Task: estimate the GGA-PBEsol result for palladium replacing platinum in Pt2NiCu9 [P-3m1] (1 in 6).
Answer: lattice constant a 5.135 Å, lattice constant c 6.262 Å, mean distance from the doped site to its 12 nearest neighbours 2.575 Å and change in volume per atom -0.145 %

Task: estimate the r2SCAN meta-GGA result for Au substituting for Pt (site 1 of 3) in Pt5Ni3Cu8 [C2/m] (1 in 15).
Answer: lattice constant a 8.583 Å, lattice constant b 2.683 Å, lattice constant c 17.98 Å, mean distance from the doped site to its 12 nearest neighbours 2.670 Å and change in volume per atom 0.343 %

Task: estimate the r2SCAN meta-GGA result for Au substituting for Mg in MgLa4Cu [P4/mmm] (11.1% Au).
Answer: lattice constant a 3.784 Å, lattice constant c 12.85 Å, mean distance from the doped site to its 12 nearest neighbours 3.500 Å and change in volume per atom -0.924 %

Task: estimate the GGA-PBEsol result for Ti2C [I41/amd].
Answer: lattice constant a 6.050 Å and lattice constant c 8.536 Å

Q: What does r2SCAN meta-GGA give for zinc replacing silver (next to 8 Ag and 4 Cu) in Ag4Cu [I4/mmm] (1 in 20)?
A: The lattice constant a is 2.853 Å, the lattice constant c is 19.64 Å, the mean distance from the doped site to its 12 nearest neighbours is 2.774 Å and the change in volume per atom is -0.736 %.

Task: estimate the GGA-PBEsol result for Y2Co4Si3P [P4mm].
Answer: lattice constant a 3.814 Å and lattice constant c 9.594 Å

Task: estimate the HSE06 hybrid DFT result for Zn2OS [I-42d].
Answer: lattice constant a 4.998 Å, lattice constant c 9.896 Å, density 4.806 g/cm³, mean distance to the nearest neighbour 2.088 Å and shortest distance between two atoms 2.007 Å

Task: estimate the r2SCAN meta-GGA result for Au substituting for Cu (4-fold site) in Sr2AgCu3As4 [C222] (1 in 9).
Answer: lattice constant a 6.167 Å, lattice constant b 6.205 Å, lattice constant c 10.29 Å, mean distance from the doped site to its 4 nearest neighbours 2.753 Å and change in volume per atom 1.164 %

Q: What does r2SCAN meta-GGA give for germanium replacing arsenic in In4NPAs2 [P-42m] (1 in 8)?
A: The lattice constant a is 5.752 Å, the lattice constant c is 5.831 Å, the mean distance from the doped site to its 4 nearest neighbours is 2.610 Å and the change in volume per atom is 0.193 %.

Task: estimate the r2SCAN meta-GGA result for fluorine replacing nitrogen in WC-type WN (5.56% F).
Answer: lattice constant a 2.870 Å, lattice constant c 2.927 Å and change in volume per atom 2.544 %

Task: estimate the r2SCAN meta-GGA result for oxygen replacing nitrogen (3-fold site) in NaHf2N3 [P-3m1] (3.7% O).
Answer: lattice constant a 3.235 Å, lattice constant c 8.302 Å, mean distance from the doped site to its 3 nearest neighbours 2.180 Å and change in volume per atom -0.376 %

Task: estimate the r2SCAN meta-GGA result for vanadium replacing tantalum in Hf2TaMoSi2 [Pmc21] (1 in 4).
Answer: lattice constant a 3.520 Å, lattice constant b 8.259 Å, lattice constant c 6.910 Å, mean distance from the doped site to its 6 nearest neighbours 2.595 Å and change in volume per atom -1.203 %

Task: estimate the r2SCAN meta-GGA result for zinc replacing aluminum in B2 CoAl (1 in 16).
Answer: lattice constant a 2.824 Å, mean distance from the doped site to its 8 nearest neighbours 2.462 Å and change in volume per atom 0.028 %

Task: estimate the GGA-PBEsol result for TiMo2CrN4 [Cm].
Answer: lattice constant a 4.873 Å, lattice constant b 2.814 Å and lattice constant c 10.87 Å

Q: What does r2SCAN meta-GGA give for nickel replacing zinc in LaZnC [C2/m] (1 in 8)?
A: The lattice constant a is 7.703 Å, the lattice constant b is 4.003 Å, the lattice constant c is 8.019 Å, the mean distance from the doped site to its 3 nearest neighbours is 2.374 Å and the change in volume per atom is -1.891 %.

Q: What does r²SCAN+D3(BJ) give for CdI2 [P-3m1]?
A: The lattice constant a is 4.257 Å.